First-principles data

Ge2SSe3 (space group No. 12) was studied in DFT-LDA, where its density of states within about 0.4 eV of the Fermi level equals 0.311 states/eV per atom.

Within vdW-DF3-opt1, PtNiTe4 (space group P2/m) is found to have a density of states within about 0.4 eV of the Fermi level of 0.497 states/eV per atom.

Within GGA-PBEsol, Cd2SnO4 (space group Pbam) (-2.4% biaxial strain in the (100) plane) is found to have an energy relative to the unstrained cell of 10.84 meV/atom and a mean in-plane stress, positive in tension of -5.860 GPa.

Hf4AgGaN2 (space group No. 187) was studied in HSE, where its calculated band gap equals 0.00 eV.

NbCo2Cu (space group No. 123) was studied in GGA-PBEsol (remark: without LO-TO splitting), where its highest zone-center phonon equals 268 cm-1.

Within CHGNet 0.3.0+D3(BJ) (machine-learned potential), Sc3Al2N5 (space group R-3m) (+2% biaxial strain in the (0001) plane) is found to have a volume of 10.2 Å³/atom.

BaCd2S3 (space group No. 71) was studied in GGA-PBEsol, where its electron effective mass equals 0.15 m_e.

SnZr2Se3S3 (space group No. 1) was studied in r2SCAN+D3(BJ), where its formation energy equals -1.27 eV/atom.

Within PET-OMat-S+D3(BJ) (machine-learned potential), chromium diphosphide (space group No. 187) is found to have a lowest optical phonon at the zone centre (negative if imaginary) of 301.0 cm⁻¹.

Within LDA (VWN), RbK2OCl (space group P4/mbm) is found to have a hole mass (harmonic mean over directions) of 0.992 m_e.

Within PET-OMat-S (machine-learned potential), HfSnO4 (space group No. 13) is found to have a mean lattice thermal conductivity at 300 K of 14.03 W/(m K) and a mean lattice thermal conductivity at 300 K with a single isotope of each element of 14.15 W/(m K).

Zn2SnSiN4 (space group No. 82) was studied in r²SCAN, where its hole mass (harmonic mean over directions) equals 1.158 m_e.

Sn2Si3Ge5 (space group No. 160) ([0001]–[1-100] shear strain: +0.75%) was studied in GGA-PBEsol, where its calculated band gap equals 0.00 eV.

Within MGGAC, AgAuCuSbSe4 (space group P222) is found to have a calculated band gap of 0.00 eV.

La2PSb (space group No. 166) was studied in DFT-LDA, where its density of states within about 0.4 eV of the Fermi level equals 0.240 states/eV per atom.

Within N12, NaAuAl2Se4 (space group I-4) is found to have a formation energy of -0.62 eV/atom.